DFT results

* Ba3CdU2S9 (P-3m1, trigonal): r2SCAN+rVV10 ΔE_f -1.84 eV atom⁻¹
* Ac2BrF5 (Immm, orthorhombic): r2SCAN first-neighbor distance r(Ac–F) 2.35 Å, first-neighbor distance r(Br–F) 3.42 Å
* Nb6NiAs2 (P-62m, hexagonal): r2SCAN unsigned quadrupole coupling constant (QCC) of As 11.6 MHz, highest pure quadrupole resonance frequency of arsenic 5.80 MHz
* C10H5ClO3 (P-1, triclinic): r2SCAN+rVV10 first-neighbor distance r(C–H) 1.08 Å, first-neighbor distance r(C–O) 1.22 Å, shortest C–C bond length 1.36 Å, first-neighbor distance r(C–Cl) 1.73 Å